gaseous TaF5(OMe2) (name: (dimethyl ether)pentafluorotantalum) was studied in G0W0@ωB97X-D3(BJ)//ωB97X-D3(BJ) (remark: not checked against measurements), where its negative of the energy of occupied level 13 relative to vacuum, counted from the highest, degenerate levels grouped equals 18.1 eV, its negative of the energy of occupied level 14 relative to vacuum, counted from the highest, degenerate levels grouped equals 18.6 eV, its negative of the energy of occupied level 15 relative to vacuum, counted from the highest, degenerate levels grouped equals 23.0 eV, its negative of the energy of occupied level 16 relative to vacuum, counted from the highest, degenerate levels grouped equals 25.1 eV, its negative of the energy of occupied level 17 relative to vacuum, counted from the highest, degenerate levels grouped equals 34.0 eV and its negative of the energy of occupied level 18 relative to vacuum, counted from the highest, degenerate levels grouped equals 35.6 eV. gaseous Pt(MeCp)HMe2 (name: hydridodimethyl(methylcyclopentadienyl)platinum) was studied in G0W0@ωB97X-D3(BJ)//ωB97X-D3(BJ) (remark: not checked against measurements), where its negative of the energy of occupied level 13 relative to vacuum, counted from the highest, degenerate levels grouped equals 14.6 eV, its negative of the energy of occupied level 14 relative to vacuum, counted from the highest, degenerate levels grouped equals 14.9 eV, its negative of the energy of occupied level 15 relative to vacuum, counted from the highest, degenerate levels grouped equals 17.1 eV, its negative of the energy of occupied level 16 relative to vacuum, counted from the highest, degenerate levels grouped equals 17.9 eV, its negative of the energy of occupied level 17 relative to vacuum, counted from the highest, degenerate levels grouped equals 18.3 eV and its negative of the energy of occupied level 18 relative to vacuum, counted from the highest, degenerate levels grouped equals 21.1 eV. gaseous Ta(SiH3)F4 (name: tetrafluoro(silyl)tantalum) was studied in G0W0@ωB97X-D3(BJ)//ωB97X-D3(BJ) (remark: not checked against measurements), where its negative of the energy of occupied level 13 relative to vacuum, counted from the highest, degenerate levels grouped equals 36.2 eV and its negative of the energy of occupied level 14 relative to vacuum, counted from the highest, degenerate levels grouped equals 37.0 eV. gaseous Co(SiCl3)(CO)2 (name: dicarbonyl(trichlorosilyl)cobalt) was studied in G0W0@ωB97X-D3(BJ)//ωB97X-D3(BJ) (remark: not checked against measurements; a ground state's spin is unsure), where its negative of the energy of occupied level 13 relative to vacuum, counted from the highest, degenerate levels grouped equals 11.6 eV, its negative of the energy of occupied level 14 relative to vacuum, counted from the highest, degenerate levels grouped equals 11.6 eV, its negative of the energy of occupied level 15 relative to vacuum, counted from the highest, degenerate levels grouped equals 12.1 eV, its negative of the energy of occupied level 16 relative to vacuum, counted from the highest, degenerate levels grouped equals 12.2 eV, its negative of the energy of occupied level 17 relative to vacuum, counted from the highest, degenerate levels grouped equals 12.2 eV and its negative of the energy of occupied level 18 relative to vacuum, counted from the highest, degenerate levels grouped equals 12.3 eV. Within G0W0@ωB97X-D3(BJ)//ωB97X-D3(BJ), gaseous MoBr2(CO)2 (name: dibromodicarbonylmolybdenum) (remark: not checked against measurements) is found to have a negative of the energy of occupied level 13 relative to vacuum, counted from the highest, degenerate levels grouped of 16.2 eV, a negative of the energy of occupied level 14 relative to vacuum, counted from the highest, degenerate levels grouped of 16.7 eV, a negative of the energy of occupied level 15 relative to vacuum, counted from the highest, degenerate levels grouped of 19.4 eV, a negative of the energy of occupied level 16 relative to vacuum, counted from the highest, degenerate levels grouped of 19.7 eV, a negative of the energy of occupied level 17 relative to vacuum, counted from the highest, degenerate levels grouped of 23.8 eV and a negative of the energy of occupied level 18 relative to vacuum, counted from the highest, degenerate levels grouped of 35.4 eV. gaseous Mo(CO)3(PH3) (name: tricarbonyl(phosphine)molybdenum) was studied in G0W0@ωB97X-D3(BJ)//ωB97X-D3(BJ) (remark: not checked against measurements), where its negative of the energy of occupied level 13 relative to vacuum, counted from the highest, degenerate levels grouped equals 21.8 eV and its negative of the energy of occupied level 14 relative to vacuum, counted from the highest, degenerate levels grouped equals 33.3 eV. Within G0W0@ωB97X-D3(BJ)//ωB97X-D3(BJ), gaseous SiMeF2 (name: difluoro(methyl)silicon) (remark: not checked against measurements) is found to have a negative of the energy of occupied level 13 relative to vacuum, counted from the highest, degenerate levels grouped of 37.2 eV and a negative of the energy of occupied level 14 relative to vacuum, counted from the highest, degenerate levels grouped of 37.7 eV. gaseous SiCpCl2 (name: dichloro(cyclopentadienyl)silicon) was studied in G0W0@ωB97X-D3(BJ)//ωB97X-D3(BJ) (remark: not checked against measurements), where its negative of the energy of occupied level 13 relative to vacuum, counted from the highest, degenerate levels grouped equals 14.2 eV, its negative of the energy of occupied level 14 relative to vacuum, counted from the highest, degenerate levels grouped equals 14.3 eV, its negative of the energy of occupied level 15 relative to vacuum, counted from the highest, degenerate levels grouped equals 14.7 eV, its negative of the energy of occupied level 16 relative to vacuum, counted from the highest, degenerate levels grouped equals 16.6 eV, its negative of the energy of occupied level 17 relative to vacuum, counted from the highest, degenerate levels grouped equals 17.0 eV and its negative of the energy of occupied level 18 relative to vacuum, counted from the highest, degenerate levels grouped equals 17.6 eV. gaseous FeH(CO)2 (name: dicarbonylhydridoiron) was studied in G0W0@ωB97X-D3(BJ)//ωB97X-D3(BJ) (remark: not checked against measurements; a ground state's spin is unsure), where its negative of the energy of occupied level 13 relative to vacuum, counted from the highest, degenerate levels grouped equals 16.6 eV, its negative of the energy of occupied level 14 relative to vacuum, counted from the highest, degenerate levels grouped equals 19.7 eV and its negative of the energy of occupied level 15 relative to vacuum, counted from the highest, degenerate levels grouped equals 35.7 eV. gaseous BMe2(OEt) (name: ethoxydimethylborane) was studied in G0W0@ωB97X-D3(BJ)//ωB97X-D3(BJ) (remark: not checked against measurements), where its negative of the energy of occupied level 13 relative to vacuum, counted from the highest, degenerate levels grouped equals 20.6 eV, its negative of the energy of occupied level 14 relative to vacuum, counted from the highest, degenerate levels grouped equals 22.1 eV, its negative of the energy of occupied level 15 relative to vacuum, counted from the highest, degenerate levels grouped equals 22.8 eV, its negative of the energy of occupied level 16 relative to vacuum, counted from the highest, degenerate levels grouped equals 24.4 eV and its negative of the energy of occupied level 17 relative to vacuum, counted from the highest, degenerate levels grouped equals 31.5 eV. Within G0W0@ωB97X-D3(BJ)//ωB97X-D3(BJ), gaseous Fe(dmbd)(CO)2 (name: dicarbonyl(2,3-dimethylbutadiene)iron) (remark: not checked against measurements; a ground state's spin is unsure) is found to have a negative of the energy of occupied level 13 relative to vacuum, counted from the highest, degenerate levels grouped of 12.6 eV, a negative of the energy of occupied level 14 relative to vacuum, counted from the highest, degenerate levels grouped of 13.5 eV, a negative of the energy of occupied level 15 relative to vacuum, counted from the highest, degenerate levels grouped of 13.6 eV, a negative of the energy of occupied level 16 relative to vacuum, counted from the highest, degenerate levels grouped of 13.9 eV, a negative of the energy of occupied level 17 relative to vacuum, counted from the highest, degenerate levels grouped of 14.0 eV and a negative of the energy of occupied level 18 relative to vacuum, counted from the highest, degenerate levels grouped of 14.4 eV.